Computed values

According to PBEsol on rescaled r2SCAN geometries, the bound F–vacancy pair, with the vacancy on the Nb site, in niobium(IV) carbide (Fm-3m) (F at Nb vacancy, 5 Nb and 7 C neighbours, host C displaced off lattice sites, vacancy formation included, F from HF releasing H2, elemental Nb reference) (remark: not checked against measurements; the defect's cell may have distorted, which slightly raises its energy) has a solution energy (without zero-point energy) of 5.61 eV and a solution energy (with zero-point energy from r2SCAN) of 5.54 eV. At the PBE0-D3(BJ) on r2SCAN+rVV10 geometries level, one He atom in non-crystalline MgSiO3 (energetically preferred site in one glass model, centered 2.76 Å from the nearest atom of the unperturbed network, closest approach He–O at 2.77 Å) (remark: not checked against measurements; a learned potential made the glass) shows a solution energy (from the free gas, negative if bound) of -0.04 eV. According to RPBE on r2SCAN geometries, a K substitutional on Ti in titanium silicide TiSi (Pnma) (rich limits set by the pure elements or spontaneous vacancies, ignoring other compounds) (remark: not checked against measurements) has a solution energy (Ti-rich, K from bulk K) of 6.01 eV and a solution energy (Si-rich, K from bulk K) of 4.53 eV. At the PBEsol on r2SCAN geometries level, Li at an interstitial site (Li_i) in tantalum metal (P4_2/mnm) (remark: not checked against measurements) shows a solution energy (against bulk Li) of 3.02 eV. At the PBEsol on r2SCAN geometries level, an added Ti atom in a-Cu50Zr50 (largest interstitial voids as initial sites, relaxed, arithmetic mean over sites) (remark: not checked against measurements; a learned potential made the glass) shows a solution energy (against bulk Ti) of 0.55 eV and a solution energy at the easiest hop's saddle (against bulk Ti) of 1.26 eV. At the r²SCAN level, interstitial Ir in TiSi2 (Fddd) (remark: not checked against measurements) shows a solution energy (against bulk Ir) of 1.48 eV. According to HSE06 on r2SCAN geometries, an extra Ag atom in amorphous HfO2 (charge +1, Fermi level at mid-gap, mean over cells' lowest sites) (remark: not checked against measurements; a learned potential made the glass; the glass settled further in some cells) has a solution energy (against a free Ag atom) of -1.13 eV. At the r2SCAN+rVV10 on rescaled r2SCAN geometries level, B at an interstitial site (B_i) in divanadium nitride (P-31m) (lowest-energy site, B referenced to B2H6 with H2 as by-product) (remark: not checked against measurements; the lowest interstitial has a host atom off its site, which may take a high barrier to reach; in the undisturbed crystal it would dissolve less, bind to vacancies more strongly and perhaps move faster) shows a solution energy (without zero-point energy) of 0.65 eV and a solution energy (with zero-point energy from r2SCAN) of 0.34 eV. At the PBEsol on rescaled r2SCAN geometries level, the bound F–vacancy pair, with the vacancy on the Mo site, in molybdenum monophosphide (P-6m2) (F uptake from HF with H2 evolution, at a site bordered by 2 Mo and 4 P, counting the cost of creating the vacancy by moving one Mo to its elemental phase) (remark: not checked against measurements) shows a solution energy (without zero-point energy) of 4.16 eV and a solution energy (with zero-point energy from r2SCAN) of 4.11 eV. At the r2SCAN+rVV10 on r2SCAN geometries level, an added Rh atom in a-Ta3N5 (charge state +2, EF at midgap, averaged over the lowest-energy site of each cell) (remark: not checked against measurements; a learned potential made the glass) shows a solution energy (against bulk Rh) of -0.40 eV and a solution energy (against a free Rh atom) of -6.19 eV. According to optB86b-vdW on r2SCAN geometries, a Cr-for-Al substitution (CrAl) in rhodium aluminide (Pm-3m) (rich limits from the elemental reference phases or the onset of spontaneous vacancy formation, neglecting secondary compound phases) (remark: not checked against measurements) has a solution energy (Rh-rich, Cr from bulk Cr) of 0.07 eV and a solution energy (Al-rich, Cr from bulk Cr) of 1.80 eV. At the RPBE on r2SCAN geometries level, an added Bi atom in a-Ni50Zr50 (largest interstitial voids as initial sites, relaxed, arithmetic mean over sites) (remark: not checked against measurements; a learned potential made the glass) shows a solution energy (against bulk Bi) of 0.48 eV and a solution energy at the easiest hop's saddle (against bulk Bi) of 1.63 eV.